Simulation summary

formula, symmetry, system, method, formation energy E_f [eV]
trigonal CoC6N6H3, P-31m, "neutral point defect V_H, 32-atom simulation cell, with respect to the elemental phases", r2SCAN+rVV10, 3.8